Simulation summary

Crystal	Symmetry	Theory	Result
Ag4Sb	I4/m	r2SCAN meta-GGA	average atomic basin volume of silver from Bader analysis 18.0 Å^3; average atomic basin volume of antimony from Bader analysis 23.0 Å^3
Cs3InS3	C2/m	r2SCAN+rVV10	average atomic basin volume of cesium from Bader analysis 39.8 Å^3; average atomic basin volume of indium from Bader analysis 19.2 Å^3; average atomic basin volume of sulfur from Bader analysis 38.5 Å^3
Fr2NaAcBr6	Fm-3m, No. 225	r2SCAN+rVV10	average atomic basin volume of francium from Bader analysis 48.1 Å^3; average atomic basin volume of sodium from Bader analysis 8.8 Å^3; average atomic basin volume of actinium from Bader analysis 24.5 Å^3; average atomic basin volume of bromine from Bader analysis 44.0 Å^3
YCu2Sn2	C2/m	r2SCAN meta-GGA	average atomic basin volume of yttrium from Bader analysis 17.5 Å^3; average atomic basin volume of copper from Bader analysis 16.1 Å^3; average atomic basin volume of tin from Bader analysis 25.9 Å^3
Cu4AuZn	P6/mmm	r2SCAN meta-GGA	average atomic basin volume of copper from Bader analysis 11.8 Å^3; average atomic basin volume of gold from Bader analysis 18.6 Å^3; average atomic basin volume of zinc from Bader analysis 11.6 Å^3
honeycomb layered Na3Co2SbO6	-	r2SCAN+U	average atomic basin volume of sodium from Bader analysis 7.7 Å^3; average atomic basin volume of cobalt from Bader analysis 9.4 Å^3; average atomic basin volume of antimony from Bader analysis 9.1 Å^3; average atomic basin volume of oxygen from Bader analysis 13.7 Å^3
Li3Rh2Al4	P-3m1, No. 164	r2SCAN meta-GGA	average atomic basin volume of lithium from Bader analysis 3.2 Å^3; average atomic basin volume of rhodium from Bader analysis 34.2 Å^3; average atomic basin volume of aluminum from Bader analysis 11.4 Å^3
LaGe2	Cmmm, No. 65	r2SCAN meta-GGA	average atomic basin volume of lanthanum from Bader analysis 23.6 Å^3; average atomic basin volume of germanium from Bader analysis 24.5 Å^3